At the r²SCAN level, the recoil ejection of H from the surface of Si0.5Ge0.5(100)-(2×1):H surface (initially one H per dimer atom) with HCl added at a coverage of 4.9 nm⁻² (momentum imparted along the outward normal to H lying 1.98 Å below the uppermost atom and held to the surface by 1 H-Ge bond, 1.22 nm² surface cell at 0 K) shows a length of its H-Ge bond to the surface (before the kick) of 1.53 Å and a Bader charge of the kicked H (before the kick) of -0.25 e.